| Crystal | Space group | Case | Functional | Result |
|---|---|---|---|---|
| NiV4(PO4)6 | No. 2 | temperature: 300 | Boltzmann equation in r2SCAN+U | average frequency-normalised phonon broadening at room temperature from r2SCAN+U Boltzmann transport calculations 2.01 %; κ_C/(κ_P + κ_C) at room temperature (r2SCAN+U phonon BTE) 15.51 % |
| HfVO4 | No. 13 | temperature: 300 | Boltzmann equation in r2SCAN+U | average frequency-normalised phonon broadening at room temperature from r2SCAN+U Boltzmann transport calculations 1.94 %; κ_C/(κ_P + κ_C) at room temperature (r2SCAN+U phonon BTE) 5.25 % |
| Al2VO5 | No. 15 | temperature: 300, grain: 50 | Boltzmann equation in r2SCAN+U | average frequency-normalised phonon broadening at room temperature from r2SCAN+U Boltzmann transport calculations 1.32 %; κ_C/(κ_P + κ_C) at room temperature (r2SCAN+U phonon BTE) 4.55 % |
| Mg30ZnMnO32 | No. 123 | - | Boltzmann equation in r2SCAN+U | average frequency-normalised phonon broadening at room temperature from r2SCAN+U Boltzmann transport calculations 0.87 % |
| CuMnVO4 | No. 63 | - | Boltzmann equation in r2SCAN+U | average frequency-normalised phonon broadening at room temperature from r2SCAN+U Boltzmann transport calculations 14.1 % |
| BaSr2Y2Cu2PtO10 | No. 12 | temperature: 300, grain: 50 | Boltzmann equation in r2SCAN+U | average frequency-normalised phonon broadening at room temperature from r2SCAN+U Boltzmann transport calculations 6.20 %; κ_C/(κ_P + κ_C) at room temperature (r2SCAN+U phonon BTE) 33.04 % |
| MgNi2F6 | No. 136 | temperature: 300, grain: 20 | Boltzmann equation in r2SCAN+U | average frequency-normalised phonon broadening at room temperature from r2SCAN+U Boltzmann transport calculations 1.30 %; κ_C/(κ_P + κ_C) at room temperature (r2SCAN+U phonon BTE) 3.59 % |
| tondiite (Cu3Mg(OH)6Cl2) | - | temperature: 300, grain: 50 | Boltzmann equation in r2SCAN+U | average frequency-normalised phonon broadening at room temperature from r2SCAN+U Boltzmann transport calculations 3.32 %; κ_C/(κ_P + κ_C) at room temperature (r2SCAN+U phonon BTE) 5.75 % |